Computed values

Formula, System, Functional, Remark, Minimum adsorbate–surface F–Ir distance [Å], max. Ir-F bond length (adsorbate) [Å]
IrF₆ on NH/Ir(111) at a precoverage of 5.8 NH/nm², 1.03 nm² surface supercell, rev-vdW-DF2, "the layer rearranges into a higher form than its reference, and a lower one may exist", 2.17, 2.01